DFT results

monolayer phosphorene on a Nb(100) electrode | r2SCAN+rVV10 (remark: the sheet didn't stay whole) | ideal work of separation (unrelaxed) 6.45 J/m^2 | height of the monolayer above the substrate surface 1.60 angstrom | WF of the contact 3.65 eV | sheet-induced vacuum level shift 0.958 eV
monolayer phosphorene on a 1T-TaS$_2$ electrode | r2SCAN+rVV10 | ideal work of separation (unrelaxed) 0.307 J/m^2 | height of the monolayer above the substrate surface 3.32 angstrom | WF of the contact 5.19 eV | sheet-induced vacuum level shift -0.0829 eV
monolayer α-In$_2$Se$_3$ (octahedral In down) on a TiN(110) electrode | r2SCAN+rVV10 (remark: the sheet didn't stay whole) | ideal work of separation (unrelaxed) 3.01 J/m^2 | height of the monolayer above the substrate surface 2.39 angstrom | WF of the contact 3.06 eV | sheet-induced vacuum level shift 1.50 eV
monolayer antimonene on a NbS$_2$ electrode | r2SCAN+rVV10 | ideal work of separation (unrelaxed) 0.371 J/m^2 | height of the monolayer above the substrate surface 3.04 angstrom | WF of the contact 6.25 eV | sheet-induced vacuum level shift -1.34 eV